Simulation summary

formula	system	functional	remark	initial-state In 1s core-level binding energy shift relative to the In average in the defect-free film [eV]	initial-state contribution to the In 1s binding energy shift, referenced to the same atom with no defect present [eV]
amorphous InGaZnO4 generated with a cooling rate of 270 K/ps	In atom (bonded to 5 O; 2.86 Å from the defect) at an O vacancy holding two H (charge +2; as one H on metal and a hydroxyl; the missing O was bonded to 2 Ga and 1 Zn; nearest metals Ga at 1.8 Å, Zn at 1.9 Å, Ga at 2.4 Å, In at 2.8 Å and Zn at 3.6 Å)	r2SCAN meta-GGA	not checked against measurements; a learned potential made the glass; includes a lasting rearrangement of the glass; without the cell's charged background, about 0.2 eV higher per unit of positive charge; with the core hole its sign may differ	0.43	0.33